SrPdCuZn in R3m, no. 160 / HSEsol / theoretical band gap Eg: 0.0 eV
HgPbSe₂ in P4̄m2, no. 115 / DFT (PBEsol) (remark: doubtful: the gap is so narrow that the bands may be crossed or inverted) / theoretical band gap Eg: 0.1 eV
TaW₃Mo₄ in Pmmm, no. 47, +0.75% equibiaxial strain in (100) / DFT (PBEsol) / theoretical band gap Eg: 0.0 eV
FeB-type ZrSi / HSE03 / theoretical band gap Eg: 0.0 eV [observed: band gap 0 eV (B27, metallic, no gap)]
BeGa2Te3Se in P1 / DFT (PBEsol) / theoretical band gap Eg: 0.9 eV
Sr₂CdI₆ in C2/m, no. 12 / HSE06 hybrid DFT / theoretical band gap Eg: 3.3 eV
In4PAsSb2 in R3m, at 0.5 GPa / HSE06 hybrid DFT / theoretical band gap Eg: 0.0 eV
Ga2AlAs3 in P3m1, +1.2% biaxial strain in the (0001) plane / DFT (PBEsol) / theoretical band gap Eg: 0.5 eV
FeScF6 in R-3 / r²SCANh / theoretical band gap Eg: 4.5 eV
TiMo₃ in Immm, no. 71 / BEEF-vdW / theoretical band gap Eg: 0.0 eV
Mn₂Fe₂PdPt in P2/m, no. 10 / PBEsol+SOC (remark: not the ground state) / theoretical band gap Eg: 0.0 eV
Sr₂SeS₅ in P1, no. 1 / r2SCAN meta-GGA / theoretical band gap Eg: 1.1 eV